Computed values

Q: What does r²SCAN-L give for BeCd6Te7 (R3)?
A: The formation energy from the elements is -0.5 eV per atom.

Q: What does DFT-PBEsol give for Ba6Zn2AgIn3 (Immm)?
A: The formation energy from the elements is -0.3 eV per atom.